First-principles data

At the PBEsol level, Zn3PrBi2 (P-3m1) (+2.4% biaxial strain in the (0001) plane) shows an average DOS within approximately ±0.2 eV of the Fermi level of 1.543 states/eV per atom, a spin polarization around the Fermi energy of 79.29 %, a maximum local spin moment of 2.127 Bohr magnetons, an energy relative to the unstrained structure of 8.898 meV/atom and an average in-plane stress (σ_xx + σ_yy)/2 (tensile > 0) of 2.658 GPa.
At the PBEsol level, Cd2OTe (I-42d, #122) (+1.5% biaxial strain in the (100) plane) shows an average DOS within approximately ±0.2 eV of the Fermi level of 0.131 states/eV per atom, an energy relative to the unstrained structure of 1.253 meV/atom and an average in-plane stress (σ_xx + σ_yy)/2 (tensile > 0) of 0.575 GPa.
According to r2SCAN, AuTi3 (P4/mmm, #123) (on the lattice of Zr3Au) has an average DOS within approximately ±0.2 eV of the Fermi level of 1.280 states/eV per atom and a mean Fermi velocity ⟨v_F⟩ of 1.726 10⁵ m/s.
According to TASK, OsSe4 (C2/m, #12) has an average DOS within approximately ±0.2 eV of the Fermi level of 0.224 states/eV per atom.
At the LAK level, Ta4Zr (I4/m) shows an average DOS within approximately ±0.2 eV of the Fermi level of 1.254 states/eV per atom.
According to LDA, hexagonal vanadium disilicide has an average DOS within approximately ±0.2 eV of the Fermi level of 0.586 states/eV per atom.
According to SOGGA11, NiCo3V2 (C2, #5) has an average DOS within approximately ±0.2 eV of the Fermi level of 1.515 states/eV per atom, a spin polarization around the Fermi energy of -31.73 % and a maximum local spin moment of 0.883 Bohr magnetons.
In experiments on GaFe3 (Fm-3m), the ordered moment is 1.5 μB (for Fe, 298 K, site A). According to PBEsol+SOC, D03 GaFe3 (Fm-3m, #225) has an average DOS within approximately ±0.2 eV of the Fermi level of 0.820 states/eV per atom, a maximum local spin moment of 2.366 Bohr magnetons and a magnitude of the largest atomic orbital magnetic moment of 0.067 Bohr magnetons.
At the SCAN level, niobium(IV) carbide (NbC) (P-6m2, #187) (-1.6% uniaxial strain along [0001]) shows an average DOS within approximately ±0.2 eV of the Fermi level of 0.786 states/eV per atom and a mean Fermi velocity ⟨v_F⟩ of 3.677 10⁵ m/s.
According to r2SCAN+D3(BJ), BiSnCo (R-3m, #166) has an average DOS within approximately ±0.2 eV of the Fermi level of 0.586 states/eV per atom.
At the r2SCAN+rVV10 level, Al2ZnPd5 (Cmmm, #65) shows an average DOS within approximately ±0.2 eV of the Fermi level of 0.189 states/eV per atom.
At the r2SCAN level, ZnCuRuSr (R3m, #160) shows an average DOS within approximately ±0.2 eV of the Fermi level of 0.491 states/eV per atom, a Voigt–Reuss–Hill shear modulus of 28.51 GPa, an aggregate Young's modulus Y (VRH) of 75.22 GPa, an elastic stiffness constant C11 of 168.9 GPa, an elastic stiffness constant C12 of 77.31 GPa and an elastic stiffness constant C13 of 16.60 GPa.